wurtzite AlN (P63mc), vacancy of Al next to interstitial H, in its lowest form at each charge by r2SCAN (remark: not checked against measurements) → min eig(Pij), elastic dipole tensor, q = -2, EF − E_VBM = 0 (positive for expansion) -7.7 eV, middle eigenvalue of the elastic dipole tensor, charge state -2, EF at the valence band maximum (positive for lattice expansion) 12.8 eV, P_max(q = -2, EF = E_VBM), largest eigenvalue of the elastic dipole tensor (positive = expansion) 14.2 eV
m-zirconia, H interstitial paired with a Cl substitutional on O, minimum-energy configuration at every charge state by DD-r²SCAN (remark: not checked against measurements) → min eig(Pij), elastic dipole tensor, q = +2, EF − E_VBM = 0 (positive for expansion) -1.4 eV, middle eigenvalue of the elastic dipole tensor, charge state +2, EF at the valence band maximum (positive for lattice expansion) 5.7 eV, P_max(q = +2, EF = E_VBM), largest eigenvalue of the elastic dipole tensor (positive = expansion) 22.2 eV
c-indium oxide, missing In atom paired with a Hf substitutional on In, at the lowest point of the migration energy curve by PBEsol (remark: not checked against measurements) → min eig(Pij), elastic dipole tensor, q = -2, EF − E_VBM = 0 (positive for expansion) 0.7 eV, middle eigenvalue of the elastic dipole tensor, charge state -2, EF at the valence band maximum (positive for lattice expansion) 2.4 eV, P_max(q = -2, EF = E_VBM), largest eigenvalue of the elastic dipole tensor (positive = expansion) 6.1 eV
4H-SiC (P63mc), B on C's site, in its lowest form at each charge by HSE06 (remark: not checked against measurements) → lowest eigenvalue of the elastic dipole tensor in charge state 0 (positive for lattice expansion) 0.8 eV, P2 (q = 0), elastic dipole tensor eigenvalue with P1 ≤ P2 ≤ P3 (positive for expansion) 9.9 eV, elastic dipole tensor, max. principal value (q = 0, > 0 for expansion) 10.0 eV
monoclinic hafnium oxide, Rh substitutional on Hf, minimum-energy configuration at every charge state by DD-r²SCAN (remark: not checked against measurements) → min eig(Pij), elastic dipole tensor, q = -1, EF − E_VBM = 0 (positive for expansion) -8.2 eV, middle eigenvalue of the elastic dipole tensor, charge state -1, EF at the valence band maximum (positive for lattice expansion) 0.7 eV, P_max(q = -1, EF = E_VBM), largest eigenvalue of the elastic dipole tensor (positive = expansion) 5.8 eV
α-quartz silica, As substitutional on Si, minimum-energy configuration at every charge state by HSE06 (remark: not checked against measurements) → min eig(Pij), elastic dipole tensor, q = -1, EF − E_VBM = 0 (positive for expansion) 1.1 eV, middle eigenvalue of the elastic dipole tensor, charge state -1, EF at the valence band maximum (positive for lattice expansion) 4.0 eV, P_max(q = -1, EF = E_VBM), largest eigenvalue of the elastic dipole tensor (positive = expansion) 7.8 eV
HZO (HfZrO4) (Pc, no. 7), F substitutional on O paired with a F substitutional on O, ordered alloy, lowest-energy configuration for each charge state by HSE06 (remark: not checked against measurements) → min eig(Pij), elastic dipole tensor, q = -2, EF − E_VBM = 0 (positive for expansion) -3.8 eV, middle eigenvalue of the elastic dipole tensor, charge state -2, EF at the valence band maximum (positive for lattice expansion) 9.1 eV, P_max(q = -2, EF = E_VBM), largest eigenvalue of the elastic dipole tensor (positive = expansion) 18.7 eV
wurtzite gallium nitride, Rh substitutional on Ga, minimum-energy configuration at every charge state by DD-r²SCAN (remark: not checked against measurements) → min eig(Pij), elastic dipole tensor, q = -1, EF − E_VBM = 0 (positive for expansion) 7.5 eV, middle eigenvalue of the elastic dipole tensor, charge state -1, EF at the valence band maximum (positive for lattice expansion) 7.5 eV, P_max(q = -1, EF = E_VBM), largest eigenvalue of the elastic dipole tensor (positive = expansion) 10.6 eV
Si2N2O (Cmc21), Ti on Si's site, in its lowest form at each charge by HSE06 (remark: the supercell may bias an open shell's anisotropy; not checked against measurements) → min eig(Pij), elastic dipole tensor, q = -1, EF − E_VBM = 0 (positive for expansion) 6.9 eV, middle eigenvalue of the elastic dipole tensor, charge state -1, EF at the valence band maximum (positive for lattice expansion) 13.2 eV, P_max(q = -1, EF = E_VBM), largest eigenvalue of the elastic dipole tensor (positive = expansion) 17.2 eV
monoclinic gallium oxide, Ni substitutional on Ga, minimum-energy configuration at every charge state by r2SCAN (remark: the supercell may bias an open shell's anisotropy; not checked against measurements) → lowest eigenvalue of the elastic dipole tensor in charge state 0 (positive for lattice expansion) -4.5 eV, P2 (q = 0), elastic dipole tensor eigenvalue with P1 ≤ P2 ≤ P3 (positive for expansion) -2.7 eV, elastic dipole tensor, max. principal value (q = 0, > 0 for expansion) 0.5 eV
hexagonal lanthanum oxide (P-3m1, no. 164), N substitutional on O paired with a N substitutional on O, minimum-energy configuration at every charge state by DD-r²SCAN (remark: the supercell may bias an open shell's anisotropy; not checked against measurements) → min eig(Pij), elastic dipole tensor, q = +2, EF − E_VBM = 0 (positive for expansion) 10.9 eV, middle eigenvalue of the elastic dipole tensor, charge state +2, EF at the valence band maximum (positive for lattice expansion) 12.3 eV, P_max(q = +2, EF = E_VBM), largest eigenvalue of the elastic dipole tensor (positive = expansion) 13.4 eV
carbon (C) (Fd-3m, no. 227), Mg at a substitutional site paired with B at a substitutional site, minimum-energy configuration at every charge state by r2SCAN → lowest eigenvalue of the elastic dipole tensor in charge state 0 (positive for lattice expansion) 26.5 eV, P2 (q = 0), elastic dipole tensor eigenvalue with P1 ≤ P2 ≤ P3 (positive for expansion) 29.3 eV, elastic dipole tensor, max. principal value (q = 0, > 0 for expansion) 37.6 eV
α-alumina (R-3c, no. 167), Li substitutional on Al, minimum-energy configuration at every charge state by DD-r²SCAN (remark: the supercell may bias an open shell's anisotropy; not checked against measurements) → min eig(Pij), elastic dipole tensor, q = -1, EF − E_VBM = 0 (positive for expansion) 0.8 eV, middle eigenvalue of the elastic dipole tensor, charge state -1, EF at the valence band maximum (positive for lattice expansion) 10.0 eV, P_max(q = -1, EF = E_VBM), largest eigenvalue of the elastic dipole tensor (positive = expansion) 10.6 eV
zincblende gallium arsenide, missing Ga atom paired with a B substitutional on Ga, at the lowest point of the migration energy curve by r2SCAN (remark: this method missed its lab check) → min eig(Pij), elastic dipole tensor, q = -3, EF − E_VBM = 0 (positive for expansion) -16.0 eV, middle eigenvalue of the elastic dipole tensor, charge state -3, EF at the valence band maximum (positive for lattice expansion) -15.4 eV, P_max(q = -3, EF = E_VBM), largest eigenvalue of the elastic dipole tensor (positive = expansion) -13.2 eV
L12 Al3Sc (Pm-3m), Au on Sc's site by PBEsol (remark: not checked against measurements) → algebraically smallest eigenvalue of Pij, the elastic dipole tensor (positive if the crystal expands) 1.4 eV, middle principal value of the elastic dipole tensor Pij (positive = expands the crystal) 1.4 eV, largest eigenvalue of the defect force-dipole tensor (positive when the defect expands the lattice) 2.9 eV
silicon-I, lattice vacancy paired with a lattice vacancy, minimum-energy configuration at every charge state by DD-r²SCAN → min eig(Pij), elastic dipole tensor, q = +1, EF − E_VBM = 0 (positive for expansion) -33.8 eV, middle eigenvalue of the elastic dipole tensor, charge state +1, EF at the valence band maximum (positive for lattice expansion) -8.4 eV, P_max(q = +1, EF = E_VBM), largest eigenvalue of the elastic dipole tensor (positive = expansion) -0.2 eV